Calculated properties

crystal  system  functional  remark  core-level Al 2p3/2 binding energy (from the vacuum level of the adsorbate-free surface, calibrated to one measured line) [eV]
bare (0001) surface of α-Al₂O₃  surface Al atom (bonded to 3 O, and to O of the adsorbate; 0.3 Å above the adsorbate-free surface's top heavy atom; one of 2 alike) beside intact adsorbed CoCp(CO)2, coverage 0.73 per nm²  PBEsol ΔSCF on r2SCAN+rVV10 geometries  its lab check passed, but had no case like this; its calibration, in a metal, may not carry over  78.63